DFT results

Formula, Symmetry, Case, Method, Static dielectric constant used in AMSET, ħω_po [meV]
wurtz-kesterite Ag2ZnSiS4, -, "temperature: 300, bands: hse06, carriers: holes, doping: 19", phonons at Γ and the response to a field (r2SCAN), 8.5, 32
Na2ThSb2, P-3m1, "temperature: 600, carriers: holes, doping: 19", phonons at Γ and the response to a field (r2SCAN+rVV10), 20.2, 20
2H-SnS2, No. 164, "temperature: 600, carriers: electrons, doping: 20", phonons at Γ and the response to a field (r2SCAN+rVV10), 13.1, 39
Pb2TiGeO6, I4mm, "temperature: 300, bands: hse06, carriers: holes, doping: 19", phonons at Γ and the response to a field (r2SCAN+rVV10), 41.0, 55